DFT results

As2Se3 in C2/m, point defect H_i, growth conditions chosen to minimise the dopant's formation energy, H chemical potential -0.71 eV referenced to the element | r²SCAN+rVV10 with HSE06 band edges (remark: a lower state may be missing; not checked against measurements) | ΔE_f(q = 0) with the Fermi energy at the VBM: 1.62 eV
zircon-type HfSiO4, point defect Sr_Hf, under the most favourable growth conditions for the dopant, Δμ_Sr = -6.17 eV and Δμ_Hf = -9.45 eV relative to the elemental phases | r²SCAN with HSE06 band edges + a polaron self-interaction correction (remark: not checked against measurements) | ΔE_f(q = -1) with the Fermi energy at the VBM: 6.82 eV
orthorhombic Sb2Se3 in Pnma, interstitial Cr, with the pure elements as reservoirs | HSE (remark: a lower state may be missing; a hybrid suits this metal reservoir poorly; not checked against measurements) | ΔE_f(q = -3) with the Fermi energy at the VBM: 4.31 eV | ΔE_f(q = -4) with the Fermi energy at the VBM: 5.70 eV
wurtzite CdS, point defect Au_Cd, under the most favourable growth conditions for the dopant, Δμ_Au = 0 eV and Δμ_Cd = -1.39 eV relative to the elemental phases | r²SCAN+rVV10 with HSE06 band edges (remark: not checked against measurements) | ΔE_f(q = +2) with the Fermi energy at the VBM: 1.37 eV | ΔE_f(q = -1) with the Fermi energy at the VBM: 2.42 eV | formation energy for E_F in the middle of the band gap: 1.31 eV
ordered Mg0.5Zn0.5Se in P-4m2, point defect Bi_Mg, alloy with ordered site occupancies, growth conditions best suited to forming the defect, μ_Bi − μ_Bi(elemental) = 0 eV, μ_Mg − μ_Mg(elemental) = -2.22 eV | r²SCAN+rVV10 with HSE06 band edges (remark: not checked against measurements) | ΔE_f(q = +1) with the Fermi energy at the VBM: -0.47 eV | ΔE_f(q = -1) with the Fermi energy at the VBM: 4.70 eV | formation energy for E_F in the middle of the band gap: 1.00 eV
Al7BN8 in Cm, point defect Si_i, ordered alloy, under the most favorable growth conditions for the defect, Δμ_Si = 0 eV relative to the elemental phase | r²SCAN with HSE06 band edges (remark: a lower state may be missing; not checked against measurements) | ΔE_f(q = +2) with the Fermi energy at the VBM: -3.04 eV | ΔE_f(q = 0) with the Fermi energy at the VBM: 3.77 eV | ΔE_f(q = -1) with the Fermi energy at the VBM: 7.63 eV | ΔE_f(q = -2) with the Fermi energy at the VBM: 12.17 eV | ΔE_f(q = -3) with the Fermi energy at the VBM: 17.59 eV | formation energy for E_F in the middle of the band gap: 2.04 eV
ordered AlSb0.75As0.25 in P-43m, point defect B_As, alloy with ordered site occupancies, growth conditions best suited to forming the defect, μ_B − μ_B(elemental) = -0.1 eV, μ_As − μ_As(elemental) = -1.22 eV | r²SCAN+rVV10 with HSE06 band edges (remark: not checked against measurements) | ΔE_f(q = -1) with the Fermi energy at the VBM: 2.99 eV | ΔE_f(q = -2) with the Fermi energy at the VBM: 3.39 eV | formation energy for E_F in the middle of the band gap: 1.96 eV
ordered ZnSe0.25S0.75 in P-43m, substitutional vanadium on the zinc site, alloy with ordered site occupancies, growth conditions best suited to forming the defect, μ_V − μ_V(elemental) = -0.69 eV, μ_Zn − μ_Zn(elemental) = 0 eV | r²SCAN with HSE06 band edges (remark: an unsure finite-size correction; not checked against measurements) | ΔE_f(q = +3) with the Fermi energy at the VBM: 0.09 eV